1. tetragonal SnBe2SiP4 (I-4), +1% isotropic strain within the (001) plane: r2SCAN static dielectric constant κ 11.0
2. orthorhombic ZnMg2STe2 (Imm2): PBEsol static dielectric constant κ 9.1
3. triclinic In2Bi2S3O3 (P1): PBEsol static dielectric constant κ 25.0
4. orthorhombic SrBa3H4N4 (Imm2): PBEsol (remark: doubtful) static dielectric constant κ 18.1
5. LiScSn2O6 (R3): r2SCAN static dielectric constant κ 13.7
6. trigonal Mg2SiO4 (P-3m1), -1.2% axial strain in the [1-100] direction: PBEsol static dielectric constant κ 7.8; vs experimental value: unstrained Mg2SiO4 (forsterite, Pnma): static permittivity = 6.2 (at 1 MHz)
7. tetragonal TiAg4Te4 (I-42m), -1.5% isotropic strain within the (110) plane: PBEsol (remark: doubtful) static dielectric constant κ 12.2
8. trigonal Be8Se7O (P3m1): PBEsol static dielectric constant κ 8.9